First-principles data

According to PET-OMAD-S (machine-learned potential), InGa<sub>2</sub>As<sub>3</sub> [P3m1, no. 156] (at a pressure of 1.5 GPa) has a volume of 24.0 Å³ per atom.